| formula | functional | remark | result |
|---|---|---|---|
| cubic Si(100) covered by cubic MgS(100) | r2SCAN+rVV10 with HSE06 band edges | - | valence band step from Si to MgS -2.30 eV; conduction band step from Si to MgS 0.422 eV |
| tetragonal PrOCl(001) covered by cubic CaS(100) | r2SCAN+rVV10 with HSE06 band edges | 4f levels left out | valence band step from PrOCl to CaS 1.90 eV; conduction band step from PrOCl to CaS -0.594 eV |